First-principles data

With DFT-r2SCAN, we obtain for the (11-20) surface of SrPb2Te3 [P-3m1] (6.9 Å film) an E_surf of 0.55 J/m2. With HISS, we obtain for InNiNb4C2(11-20) [P-6m2] (film thickness 7.8 Å) (remark: doubtful: it includes the strain energy of another functional's geometry) an E_surf of 2.57 J/m2. Calculations on the (100) surface of Sn2HgS3 [I4/mmm] (8.1 Å film) with DFT-HSE06 (remark: doubtful: it includes the strain energy of another functional's geometry) yield an E_surf of -0.06 J/m2. With DFT-PBEsol, we obtain for PdTi2Si2(100) [P4/mbm] (film thickness 9.3 Å) an E_surf of 2.32 J/m2. Calculations on the (100) surface of SrScHfPt2 [I-4m2] (9.1 Å film) with mBEEF (remark: doubtful: it includes the strain energy of another functional's geometry) yield an E_surf of 1.29 J/m2. With DFT-HSE06, we obtain for Ni8PtCo2(100) [C2/m] (film thickness 12.3 Å) (remark: doubtful: it includes the strain energy of another functional's geometry) an E_surf of 1.60 J/m2. Calculations on Ti3Sb(111) [Pm-3m] (film thickness 7.1 Å) with DFT (LDA) (remark: doubtful: it includes the strain energy of another functional's geometry) yield an E_surf of 1.57 J/m2. With DFT-PBEsol, we obtain for NiIrSrSb2(100) [P4/nmm] (film thickness 13.6 Å) an E_surf of 0.84 J/m2. With EAM (force field), we obtain for Pd2Co(001) [C2/m] (film thickness 11.9 Å) an E_surf of 1.59 J/m2. With DFT (LDA), we obtain for Cd2NaCsSb2(11-20) [P-3m1] (film thickness 7.3 Å) (remark: doubtful: it includes the strain energy of another functional's geometry) an E_surf of 0.45 J/m2. Calculations on InPdPtSc(110) [F-43m] (film thickness 6.9 Å) with DFT-PBEsol yield an E_surf of 1.32 J/m2. With HISS, we obtain for the (101) surface of TaNb9 [P4/mmm] (12.8 Å film) (remark: doubtful: it includes the strain energy of another functional's geometry) an E_surf of 2.52 J/m2. With SevenNet-l3i5 (machine-learned potential), we obtain for AgK2Cs3Sb2(11-20) [R-3m] (film thickness 9.3 Å) an E_surf of 0.12 J/m2. With DFT-HSE06, we obtain for Zr2HfN(010) [Immm] (film thickness 10.9 Å) (remark: doubtful: it includes the strain energy of another functional's geometry) an E_surf of 1.80 J/m2. Calculations on MoW2(001) [Cmcm] (film thickness 6.7 Å) with LDA (VWN) (remark: doubtful: it includes the strain energy of another functional's geometry) yield an E_surf of 3.60 J/m2. Calculations on the (100) surface of BaGa3Al [I4mm] (11.4 Å film) with r2SCAN+SOC yield an E_surf of 0.78 J/m2.